Calculated properties

formula & space group & theory & remark & E$_{form}$ [eV per atom] \\
\hline
TaW$_{3}$Ru$_{2}$ & Cmmm, orthorhombic & r2SCAN+rVV10 & doubtful: it includes the strain energy of another functional's geometry & 0.06 \\
Ti$_{4}$Ru & I4/m, tetragonal & r2SCAN+rVV10 & - & -0.34 \\
Ba4P2FBr & P2/m & r2SCAN+D4 & - & -2.03 \\
CuHfSn & P6$_{3}$mc, hexagonal & TM & doubtful: it includes the strain energy of another functional's geometry & -0.38 \\
BaIrGa$_{2}$ & R$\bar{3}$m, rhombohedral & revTPSS & doubtful: it includes the strain energy of another functional's geometry & -0.48 \\
BaZnGa2Ge & I-4m2 & LDA & - & -0.40 \\
ZrTi2TaN4 & P2/m & HSE06 & doubtful: it includes the strain energy of another functional's geometry & -1.59 \\
CsScCdF$_{6}$ & P312, trigonal & LDA & - & -3.30 \\
AgCd$_{2}$InS$_{4}$ & I$\bar{4}$2m, tetragonal & r2SCAN+rVV10 & - & -0.72 \\
SbTe$_{5}$ & P2/m, monoclinic & r2SCAN+SOC & - & 0.01 \\
Zr$_{3}$ZnGa$_{3}$Ge$_{2}$ & P$\bar{6}$2m, hexagonal & PBEsol & - & -0.51 \\
Ag$_{2}$CdGeSe$_{2}$S$_{2}$ & P1, triclinic & HSE06 & - & -0.43 \\